Calculated properties

Co (Fm-3m), B step (close-packed, with a triangular microfacet) on the (111) surface, unreconstructed, one layer high, from the vicinal (553) surface with terraces 9.2 Å wide; PBEsol (remark: the same calculation in r2SCAN+rVV10 missed its lab check); step formation energy E_step per unit cell along the step: 467 meV; step energy per unit length: 190.9 meV/Å
(101)-oriented α-cristobalite SiO2 with 4.9 single surface silanol groups per square nanometer, etch step (*O)2SiCl2 + HCl(g) → (*O)SiCl3 + *OH (HCl breaking the Si-O back bond; once the site has reacted with 1 HCl), 1.63 nm² supercell; transition-state theory on HSE06-D3(BJ)//r2SCAN+rVV10 with a CCSD(T) cluster correction (remark: r2SCAN+rVV10 missed its lab check on barriers); log₁₀[r(1 Torr, 25 °C)/s⁻¹] for reaction from the gas phase (r per free site): -26.1; log₁₀[r(1 Torr, 250 °C)/s⁻¹] for reaction from the gas phase (r per free site): -14.1; log₁₀[r(1 Torr, 600 °C)/s⁻¹] for reaction from the gas phase (r per free site): -7.6; log10 of the elementary-step rate constant in s⁻¹ from the adsorbed state at T = 25 °C: -22.6; log10 of the elementary-step rate constant in s⁻¹ from the adsorbed state at T = 250 °C: -7.8; log10 of the elementary-step rate constant in s⁻¹ from the adsorbed state at T = 600 °C: 0.1
hydroxylated monoclinic HfO2(001), with 7.6 bridging OH per nm², surface Hf atom (bonded to 5 O, and to F of the adsorbate; 1.2 Å below the adsorbate-free surface's top heavy atom) beside reacted MoF6 (split into F5MoO (with O from the slab, on Hf) and F (on Hf)), coverage 0.95 per nm²; r2SCAN ΔSCF on r2SCAN+rVV10 geometries (remark: its lab check passed, but had no case like this; its calibration, in a metal, may not carry over; other products may be lower; less sure for a transition metal in a compound); binding energy Eb of the hafnium 4f7/2 level with respect to the vacuum level of the surface without adsorbates (calibrated to one measured line): 22.03 eV
uncoated RuO2(110) substrate, ordered monolayer of the carboxylic acid C19H38O2 (R-COOH → RCOO* + H*, R = octadecyl, H* on a surface anion), areal density 2.55 nm⁻², 1-molecule supercell; rev-vdW-DF2 (remark: this kind of calculation missed its lab check; r2SCAN+rVV10's magnetism here may be an artefact; such changes were mostly too negative; without spin, though the layer may be magnetic); overlayer-induced change in work function ΔW: -0.99 eV
5-atom Bi nucleus on an Al(111) substrate, most stable cluster geometry obtained, surface reaction not included; PBEsol (remark: the same calculation in r2SCAN+rVV10 missed its lab check); per-atom dissociation energy of the supported cluster into isolated adatoms: -0.08 eV; single-atom removal energy, referenced to an isolated adatom on the surface: -0.01 eV; energy released per atom on forming the adsorbed cluster from free gas-phase atoms (positive if exothermic): 3.16 eV; E_3 + E_2 − EN (adsorbed clusters, N the total number of atoms): 0.01 eV
zinc-blende Ge0.5Si0.5, Co at the Ge position, modeled as ordered, uncharged defect, 1 unpaired e⁻; PBEsol (remark: rough, as its electronic state depends on the k-points); minimum principal value of the onsite force-constant tensor Φii of the cobalt atom: 13.4 eV/Å²; middle eigenvalue of the on-site force-constant matrix of Co: 13.4 eV/Å²; on-site force constant of Co along the stiffest direction: 15.9 eV/Å²
Mo(PF3)6(a) → Mo(PF3)5(a) + PF3(a) on nitrogen-precovered molybdenum (110) at 4.6 N nm⁻², 1.75 nm² surface supercell; harmonic transition-state theory on rev-vdW-DF2 (remark: this method missed its lab check on clean surfaces' barriers; the layer rearranges into a higher form than its reference, and a lower one may exist; the search may have missed a lower arrangement of the layer; only an estimate, as no saddle converged); log₁₀ of the forward rate constant kf (s⁻¹) at 200 °C: -9.4; log₁₀ of the forward rate constant kf (s⁻¹) at 300 °C: -5.5; log₁₀ of the forward rate constant kf (s⁻¹) at 400 °C: -2.8; log10 of the unblocked reaction probability per gas-surface encounter at 300 °C (no blocking by the layer): -18.9
4H-silicon carbide, Mg at the Si position complexed with antisite Si on the C sublattice, 4H polytype, charge +4, Cs symmetry, local vibrational mode: the 2nd highest of 2 found about its light atoms, mostly of atoms other than the defect's Si, in a phonon gap; r2SCAN (remark: further local modes may be missing); kinetic energy distribution (KED) fraction for the Si atom in the defect: 0.03